Calculated properties

Calculations on a recoiling Ga atom in GaP (F-43m) (bonded to 4 P, 144-atom cell at 0 K, kicked along [-1 1 0.2], 43° from pointing at a bonded neighbour, on a line that passes 0.5 Å from the Ga atom 3.8 Å ahead, one trajectory after a recoil of 13.1 eV) with r²SCAN molecular dynamics yield a potential energy over the perfect crystal's (at 6.77 fs) of 0.79 eV, a potential energy over the perfect crystal's (at 8.7 fs) of 1.24 eV, a potential energy over the perfect crystal's (at 12.68 fs) of 2.23 eV, a potential energy over the perfect crystal's (at 19.11 fs) of 3.08 eV, a potential energy over the perfect crystal's (at 26.09 fs) of 3.57 eV and a potential energy over the perfect crystal's (at 39.08 fs) of 5.85 eV.
With RPBE on r²SCAN geometries, we obtain for the Si PKA in Si2N2O (sinoite structure, axes c < b < a, bonded to 3 N and 1 O, 200-atom cell at 0 K, kicked about 3° off [100], 59° from pointing at a bonded neighbour, on a line that passes 1.5 Å from the N atom 0.9 Å ahead, one trajectory after a recoil of 51.4 eV) (remark: not checked against measurements) a potential energy over the perfect crystal's (at the trajectory's highest frame) of 35.90 eV.
With r²SCAN molecular dynamics, we obtain for the Te PKA in Sb2Te3 (tetradymite structure, bonded to 6 Sb, 140-atom cell at 0 K, at r2SCAN+rVV10's lattice, kicked about 3° off the line of one of its bonds, towards that neighbour, 3° from pointing at a bonded neighbour, 132° from the c axis, on a line that passes 0.2 Å from the Sb atom 3.2 Å ahead, one trajectory after a recoil of 9.09 eV) a potential energy over the perfect crystal's (at 79.18 fs) of 3.77 eV, a potential energy over the perfect crystal's (at 118.41 fs) of 3.35 eV, a potential energy over the perfect crystal's (at 176.56 fs) of 4.92 eV, a potential energy over the perfect crystal's (at 266.56 fs) of 5.49 eV, a potential energy over the perfect crystal's (at 394.06 fs) of 4.66 eV and a potential energy over the perfect crystal's (at 589.06 fs) of 3.72 eV.
Calculations on the P PKA in InP (F-43m) (bonded to 4 In, 144-atom cell at 0 K, kicked about 3° off [111], 68° from pointing at a bonded neighbour, on a line that passes 2.2 Å from the In atom 4.4 Å ahead, one trajectory after a recoil of 9.09 eV) with RPBE on r²SCAN geometries (remark: not checked against measurements) yield a potential energy over the perfect crystal's (at the trajectory's highest frame) of 7.47 eV.